## gold at the Σ5 (001) twist grain boundary in body-centered cubic molybdenum, one impurity atom per 0.99 nm²
r2SCAN meta-GGA results
remark: this method missed its lab check
segregation energy from a substitutional site in bulk Mo (negative if bound) (most stable site): -1.24 eV

## H3SiNMe2 adsorbed on the clean Ag(111) surface, non-dissociative adsorption, θ = 0.87 nm⁻²
r2SCAN+rVV10 results
net Bader charge on the adsorbate: 0.02 e
work function change on adsorption: -0.75 eV

## initially clean Ru(10-10) after adsorption of 17.4 S atoms per nm², reaction S(g) → S(surface), 0.92 nm^2 surface supercell
RPBE//r2SCAN+rVV10 results
remark: r2SCAN+rVV10 missed its lab check; a rebuilt layer, which a real surface needn't reach; r2SCAN+rVV10's magnetism here may be an artefact
mean reaction energy (from zero up to this coverage): -3.82 eV

## β-Si3N4 (P63/m), Hf on Si's site next to P on Si's site, charge +1, atom: Hf with 5 N at 1.98 to 2.78 Å, part of the defect
PBEsol ΔSCF on r2SCAN geometries results
remark: such values missed their lab check, which had only other elements; the frozen core may make Hf's shifts 10 to 20% too large
core-level Hf 4f binding-energy shift (relative to Hf on Si's site at charge 0): 0.64 eV

## hydroxylated monoclinic HfO2(-111), with 2.3 terminal OH, 2.3 bridging OH and 2.3 H2O per nm², reaction O-H* + Ta(NMe2)5 → O-Ta(NMe2)4* + HNMe2 (first ligand exchange), 1.31 nm² cell
rev-vdW-DF2//r2SCAN+rVV10 results
remark: r2SCAN+rVV10 missed its lab check on barriers
activation barrier (from the adsorbed state): 0.29 eV
transition-state energy (relative to the separated reactants): -0.43 eV
reverse barrier (from the adsorbed products): 0.50 eV

## bare Cu(110), C atom (in C6H5CoO; bonded to H, 2 C and Co, and to Cu of the surface; one of 2 alike) of the adsorbed product of the step CoCp(CO)2 → Co(C5H5)(CO)* + CO*, coverage 0.93 per nm²
RPBE ΔSCF on r2SCAN+rVV10 geometries results
remark: its lab check passed, but had no case like this; the product may have lower forms
core-level C 1s binding energy (from the Fermi level, calibrated to one measured line): 284.65 eV

## zinc-blende InP (F-43m, #216), point defect Ge(P), charge 0, spin 1/2, about C1 symmetry, nucleus: P with 4 In at 2.56 to 2.59 Å, 4.11 Å from the atom with the most spin
DD-PBE0 on HSE06 geometries results
remark: sensitive to the k-mesh
net spin on the atom (in its Voronoi cell): 0.068 electrons

## a Ga dangling bond (backed by two Sb and one O) near the interface of Al2O3 on Ga-terminated GaSb(001), 0.2 Å into the GaSb from interface 1, the upper cation-terminated (001) face of GaSb against Al2O3, total charge 0, reaction: Ga• + HF → Ga-F + H
HISS results
remark: one path at one site in one model; the released atom ends up bonded, not free; an end point may not be fully relaxed; the path dips below its start; the reactants have a lower arrangement; the products have a lower arrangement; not checked against measurements
reaction energy (final less initial state): -0.44 eV

## diffusion of the Si vacancy along the coincidence interface of tetragonal MoSi2(110) with Si-terminated 3C-SiC(111), near-coincidence 4:9 cell, rotated through 0.1°, SiC layer under -2% and -2.3% in-plane strain
r2SCAN meta-GGA results
remark: this method missed its lab check; an idealized interface
migration barrier in the easiest direction minus the bulk's, plus the segregation energy: -0.19 eV

## amorphous indium-gallium oxide (1:2 In:Ga), hydroxyl's O at an O vacancy holding two H (charge +2)
LAK ΔSCF on r2SCAN geometries results
remark: a learned potential made the glass; some sites aren't minima in HSE06; some sites include a lasting rearrangement of the glass
scatter (1σ) of the core-level O 1s binding-energy shift (over 8 sites): 0.42 eV

## amorphous oxide with a metal composition of In:Ga:Zn = 1:1:2, O atom (bonded to 2 Ga and 1 Zn; 3.07 Å from the defect) at interstitial H (charge -1; as H on metal; nearest metals Zn at 1.6 Å, Ga at 1.7 Å, Ga at 3.5 Å, In at 3.5 Å and In at 3.6 Å)
r2SCAN meta-GGA results
remark: not checked against measurements; a learned potential made the glass; usually not the lowest form at this charge; without the cell's charged background, about 0.2 eV higher per unit of positive charge; with the core hole its sign may differ
initial-state O 1s binding-energy shift (relative to its element's mean in the defect-free film): -0.21 eV
initial-state O 1s binding-energy shift (relative to the same atom without the defect): -0.10 eV

## dissociation of adsorbed Cu(CH3NC(CH3)NCH2) into adsorbed Cu and adsorbed CH3NC(CH3)NCH2 on the Al/Cu-terminated (001) surface of η2-CuAl, indexed with b < c < a
RPBE//rev-vdW-DF2 results
remark: this method puts whole depositions too far uphill
reaction energy (each species adsorbed separately): -0.32 eV

## the aqueous oxidation of the Si-Si bond of SiH(SiH3)F-SiH3 (a cluster model of silicon) by H2O2 with HCl, 3 further explicit waters, etchant at 1 mol/L, its parts already together, multistep oxidation
ωB97M-V/C-PCM//B3LYP-D4 results
remark: this method missed its lab check; the change with temperature is unreliable
log10 of the Eyring rate per bond in s⁻¹ (80 °C, 1 mol/L of preassociated etchant): -4.7

## initially clean Au(111) after adsorption of 10.3 F atoms per nm², reaction HF(g) → F(surface) + 1/2 H2(g), 0.87 nm^2 surface supercell
r2SCAN+rVV10 results
remark: this method missed its lab check; a rebuilt layer, which a real surface needn't reach
mean reaction energy (from zero up to this coverage): 0.99 eV

## clean GaAs(110) surface with an adsorbed Fe_5 cluster, best structure from the search, no reaction with the substrate
rev-vdW-DF2 results
remark: the same calculation in r2SCAN+rVV10 missed its lab check; a larger cell may hold a lower, longer shape; rests on an intact structure that is metastable against reacting with the surface; the heaped form may be barely stable, or a saddle
binding energy per atom against isolated adatoms (positive if bound): 0.59 eV
energy per atom relative to the bulk metal: 1.55 eV
binding energy per atom against free atoms (positive if bound): 3.48 eV
energy to split into adsorbed clusters of 3 and 2 atoms: 0.78 eV

## reaction Ir(C2H4)2(Cp)* → Ir(C2H4)(Cp)* + C2H4* on Ir(111) precovered with 3.7 NH per nm², cell cross-section 1.61 nm^2
harmonic transition-state theory on rev-vdW-DF2 results
remark: this method missed its lab check on clean surfaces' barriers; the layer has a lower arrangement that the search missed; the search may have missed a lower arrangement of the layer; a lower path, on which other bonds change too, may exist; DFT didn't follow the whole path; may be too fast, as any rise to the separated fragments isn't counted
log10 of the forward rate constant in s⁻¹ (200 °C): -7.5
log10 of the forward rate constant in s⁻¹ (300 °C): -4.1
log10 of the forward rate constant in s⁻¹ (400 °C): -1.8
log10 of the reaction probability per collision from the gas (300 °C, if the layer doesn't block it): -14.0

## rhombohedral Bi2Te3 (R-3m, #166), point defect N(i)
HSE06 hybrid DFT results
distance from the N atom to its nearest neighbour, Te (charge 0): 1.98 Å
distance from the N atom to its nearest neighbour, Te (charge -1): 2.06 Å

## cubic Y2O3, nearest-neighbor Ge(Y)–Hf(Y) pair, q = -2, Y sites with Y–O = 2.28 Å (×6) and Y–O = 2.25–2.33 Å (×6), respectively
r2SCAN meta-GGA results
Bader charge of O (one atom 4.7 Å from the defect's centre): -1.47 e
Bader charge of Y (one atom 4.8 Å from the defect's centre): 2.14 e
Bader charge of Y (one atom 5.4 Å from the defect's centre): 2.19 e

## Ge(111), with one H on each top Ge atom, etch step (*Ge)3GeH + F(g) → (*Ge)3Ge• + HF(g) (F• taking H), 1.25 nm² cell
r2SCAN+rVV10 results
remark: not checked against measurements
reaction energy (from the separated reactants to the separated products): -2.82 eV

## an O vacancy near the interface of amorphous La2O3 on amorphous HfO2, 2.3 Å into the amorphous La2O3 from interface 1, at a site bonded to 4 La
r2SCAN meta-GGA results
remark: one site in one model; shallow levels aren't counted; includes a wider rearrangement of the stack; a lower structure may be missing
stable charge with the Fermi level at the VBM of amorphous La2O3: 2 e
stable charge with the Fermi level at the CBM of amorphous La2O3: -1 e

## SnF4 (001), reaction Sn* + F* + CH3COOH(g) → Sn(CH3COO)* + HF(g) at a top Sn atom (originally bonded to 6 F), 1.65 nm^2 surface supercell
r2SCAN+rVV10 results
remark: not checked against measurements
reaction energy of the ligand's uptake: -0.25 eV

## NH2/H-terminated GaN(10-10) (one NH2 on each top-layer Ga, one H on each top-layer N), N atom (in H3N2; bonded to H and N, and to Ga of the surface; accepting an H bond from N) of the adsorbed product of the step NH2* + N2H4 → NHNH2* + NH3, coverage = 1.01/nm2
PBEsol ΔSCF on r2SCAN+rVV10 geometries results
remark: its lab check passed, but had no case like this; the product may have lower forms
core-level N 1s binding energy (from the vacuum level of the adsorbate-free surface, calibrated to one measured line): 402.86 eV
core-level N 1s binding-energy shift (relative to the substrate's own line): 1.62 eV

## bixbyite-structure In2O3(111) fluorinated to 3.4 F per nm², reaction In* + 3 F* + 2 CH3COOH(g) → In vacancy + InF(CH3COO)2(g) + 2 HF(g) at a top In atom (originally bonded to 3 O and 3 F), 1.78 nm^2 surface supercell
ωB97M-V//r2SCAN+rVV10 results
remark: r2SCAN+rVV10 missed its lab check on which materials etch
overall reaction energy per atom removed: 5.52 eV

## [TeO2(C2H4NO2)2(OH)]- in aqueous media, octahedral, singlet, ligand bound by 2 amine N and 1 carboxyl O; ligand, in any protonation state: glycinate
B3LYP-D4/C-PCM with 12 explicit outer waters results
mean bond length from Te to the ligand's carboxyl O: 2.129 Å
mean bond length from Te to the ligand's amine N: 2.233 Å
mean bond length from Te to oxo: 1.869 Å
mean bond length from Te to hydroxide: 1.956 Å
number of hydrogen bonds donated to the outer waters: 4
number of hydrogen bonds accepted from the outer waters: 8